a-InGaZnO4, O atom (bonded to 1 In, 1 Ga and 1 Zn; 3.66 Å from the defect) at interstitial H (charge +1; as a hydroxyl; nearest metals Zn at 2.5 Å, In at 2.6 Å, Ga at 3.0 Å, In at 3.0 Å and In at 3.2 Å); HSE06 on r2SCAN geometries (remark: such values missed their lab check; a learned potential made the glass; includes a lasting rearrangement of the glass); quadrupole coupling C_Q of ¹⁷O 3.91 MHz
gaseous Mo(C2Me2)(CO)4, name: (2-butyne)tetracarbonylmolybdenum; ωB97M-V without VV10//ωB97X-D3(BJ); dipole moment 3.61 D
hydroxylated α-Al2O3(0001), with 15.3 bridging OH per nm², Br atom (bonded to B; accepting 2 H bonds from O; one of 3 alike) of intact adsorbed BBr3, coverage 0.73 per nm²; HSE06 ΔSCF on r2SCAN+rVV10 geometries (remark: its lab check passed, but had no case like this; a bond of the surface opens); core-level Br 3d5/2 binding energy (from the vacuum level of the adsorbate-free surface, calibrated to one measured line) 73.51 eV
polar orthorhombic HfO2 (space group 29) with cation-site Ga at 18.8% and compensating O vacancies on 4.69% of the O sublattice, unstressed, one Hf26Ga6O61 special quasi-random structure, single-domain, long axis labelled 1, positive 3 along the polarization relative to the fluorite parent phase; hybrid DFT (HSE06) (remark: not checked against measurements); piezoelectric constant e33 -1.57 C/m²; piezoelectric constant e31 -1.60 C/m²; piezoelectric constant e32 -1.13 C/m²; piezoelectric constant e15 -0.25 C/m²; piezoelectric constant e24 0.27 C/m²
the gas-phase reaction Nb(nPr)Cl4 → NbCl4 + nPr; ωB97M-V//PBE0-D3(BJ) (remark: not checked against measurements); bond dissociation enthalpy at 298 K 147.6 kJ/mol; Gibbs energy of reaction at 298 K and 1 bar 89 kJ/mol; Gibbs energy of reaction at 500 K and 1 bar 48 kJ/mol; Gibbs energy of reaction at 700 K and 1 bar 8 kJ/mol
an isolated pair of neutral O and Mn atoms, lowest electronic state found, classical scattering by the repulsive part of the potential, by centre-of-mass energy; scalar-relativistic PBE0 (remark: not checked against measurements); momentum-transfer cross section (at 100 eV) 1.94 Å²; momentum-transfer cross section (at 300 eV) 1.16 Å²; momentum-transfer cross section (at 1000 eV) 0.582 Å²; momentum-transfer cross section (at 3000 eV) 0.247 Å²
gold [Fm-3m], 1/6[11-2](111) slip, 3% compressive strain normal to the plane, including the work done against the constant normal stress; RPBE on r2SCAN geometries (remark: not checked against measurements); unstable stacking fault energy (relaxed only along the normal) 128 mJ/m²; fault energy after the whole slip (relaxed only along the normal) 55.9 mJ/m²
amorphous HfO2 with 6.7 OH per nm², reaction [C4H9O3P]H* + MoO2Cl2 → [C4H9O3P]MoO2Cl* + HCl at a full inhibitor layer of butylphosphonic acid (bound by BuPO3H2 + OH* → PC4H10O3* + H2O; 3.3 per nm²), 1.19 nm² cell; optB88-vdW//r2SCAN+rVV10 (remark: not checked against measurements; one patch of a glass that a learned potential made); reaction energy (from the separated reactants to the adsorbed products) -0.39 eV